Q: What does MS2 give for NiAg3 (P4/nmm)?
A: The density of states within about 0.2 eV of the Fermi energy is 0.432 states/eV per atom, the spin polarization near the Fermi level is -26.23 % and the largest local spin magnetic moment μ<sub>spin</sub> is 0.595 μB.

Q: What does LDA give for the Al-Nb-Mo compound Al<sub>3</sub>NbMo<sub>4</sub> (P4/mmm, tetragonal) (under biaxial strain of -1% in the (100) plane)?
A: The density of states within about 0.2 eV of the Fermi energy is 0.586 states/eV per atom.

Q: What does r2SCAN give for AuSbSe (C2/m) (at 4 GPa)?
A: The density of states within about 0.2 eV of the Fermi energy is 0.266 states/eV per atom.

Task: estimate the PBEsol result for the Ru-Fe-Zn compound RuFe<sub>3</sub>Zn<sub>4</sub> (P4/mmm, tetragonal).
Answer: density of states within about 0.2 eV of the Fermi energy 0.725 states/eV per atom, spin polarization near the Fermi level -53.14 % and largest local spin magnetic moment μ<sub>spin</sub> 2.408 μB

Q: What does LDA give for CaPdP (calcium palladium phosphide) (P6<sub>3</sub>/mmc, hexagonal) (under biaxial strain of +1% in the (10-10) plane)?
A: The density of states within about 0.2 eV of the Fermi energy is 0.611 states/eV per atom.

Task: estimate the WC result for CmPt<sub>2</sub> (Fd-3m, cubic).
Answer: density of states within about 0.2 eV of the Fermi energy 0.505 states/eV per atom, spin polarization near the Fermi level -5.97 % and largest local spin magnetic moment μ<sub>spin</sub> 6.651 μB

Task: estimate the r2SCAN result for the K-Cd compound K<sub>2</sub>Cd (P6/mmm, hexagonal) (in the K<sub>2</sub>Ag lattice) (remark: doubtful).
Answer: density of states within about 0.2 eV of the Fermi energy 0.771 states/eV per atom and mean magnitude of the group velocity on the Fermi surface 4.904 10⁵ m/s

Q: What does r2SCAN give for Ag<sub>2</sub>CaGe (silver calcium germanide) (Fm-3m, cubic)?
A: The density of states within about 0.2 eV of the Fermi energy is 0.190 states/eV per atom, the mean magnitude of the group velocity on the Fermi surface is 8.814 10⁵ m/s, the elastic stiffness c11 is 64.52 GPa, the elastic stiffness c12 is 66.38 GPa and the elastic stiffness c44 is 18.98 GPa.